## α-cristobalite SiO2(101) surface with 4.9 Si-H groups per nm², HfCl4 adsorbed, A = 1.63 nm² per cell
r2SCAN+rVV10 results
change in the cell's dipole moment on adsorption (positive if its positive end points outward): -0.05 e Å
zero-point correction to the adsorption energy: 0.01 eV
harmonic entropy of adsorption (250 °C, 1 bar): -158 J/(mol K)